DFT results

Formula & Space group & Method & Result \\
\hline
CdGaSbTe & R3m, rhombohedral & r2SCAN meta-GGA & electronic permittivity by r2SCAN 12.17 \\
sodium hexafluoroiridate(IV) & P-31m, trigonal & HSE06 hybrid DFT & calculated band gap 2.20 eV \\
Ge$_{2}$VO$_{6}$ & C2/c, monoclinic & spin-polarised G0W0@HSE06 & margin from the conduction edge up to the lowest empty d level by G0W0 from HSE06 0.00 eV \\
CuIn$_{2}$PS$_{2}$ & I-4m2, tetragonal & AFQMC on cohesion (with the RPA's size correction) & cohesive energy by AFQMC 3.598 eV per atom; share of the cohesive energy that comes from correlation 46 % \\